When Mg2Ag5Zn5 (space group C2/m) is calculated with DFT-r2SCAN, the CIELAB lightness is 88, the a* coordinate in CIELAB color space is 1, the CIE 1976 b* coordinate is 1 and the colour coordinate C* (CIELAB) is 1.
When AuHfN (space group Pmmn) is calculated with DFT-r2SCAN, the Bader partial charge averaged over Au sites is -0.60 e, the Bader partial charge averaged over Hf sites is 2.33 e and the Bader partial charge averaged over N sites is -1.73 e.
We ran r2SCAN shifted to the HSE06 gap on Rb2ThUN4 (space group P2/m) and found that its n (λ = 589 nm, E nearly ⊥ ab) is 2.26, its RI at 589 nm (along b) is 2.73 and its refractive index at 589 nm for light polarized at 5° to a is 2.78.
We ran r2SCAN+rVV10 shifted to the HSE06 gap on RbTlRuBr6 (space group P312) and found that its no(589 nm) is 0.27 and its refractive index along the c axis at 589 nm is 2.06.
When C6H10N18O4 (space group P21/c) is calculated with r2SCAN with spin–orbit coupling, the valence-band spin splitting is 0.00 meV, the linear-in-k valence-band spin-splitting parameter is 0.00 eV Å, the conduction-electron spin splitting is 0.00 meV and the spin-splitting coefficient αCB is 0.00 eV Å.
We ran DFT-r2SCAN on Zn2Al2S5 (space group P2_1) and found that its volume per atom is 20.8 Å^3/atom.
When Al2BiSb (space group I-42d) is calculated with r2SCAN shifted to the HSE06 gap with spin–orbit coupling, the no(589 nm) is 4.42 and the refractive index along the c axis at 589 nm is 4.37.
When La6FeTe2 (space group P-62m) is calculated with r2SCAN+rVV10, the DOS at EF with SOC is 0.90 per eV per atom.
When Mg4Pd2Sn3 (space group C2/m) is calculated with DFT-r2SCAN, the shear modulus μ is 24.3 GPa, the Young's modulus E is 65.2 GPa, the Poisson ratio is 0.34, the crystallographic density Dx is 5.99 g/cm³, the bulk modulus under hydrostatic loading is 68.6 GPa and the universal anisotropy index A^U is 0.55.
We ran DFT-r2SCAN on EuAu3 (space group Cmcm) and found that its partial DOS of Eu 5d states at EF per eV and Eu atom is 0.25, its partial DOS of Eu 4f states at EF per eV and Eu atom is 1.00 and its partial DOS of Au 5d states at EF per eV and Au atom is 0.043.
When ZnCo4Se8 (space group F-43m) is calculated with DFT-r2SCAN, the mean Zn Bader volume is 14.7 Å3, the mean Co Bader volume is 10.3 Å3 and the mean Se Bader volume is 24.2 Å3.
We ran DFT-r2SCAN on Ag2Au3Sn (space group Cmmm) and found that its real part ε1 of the complex permittivity for 633 nm light is -16 and its imaginary relative permittivity (2nk) at 633 nm is 15.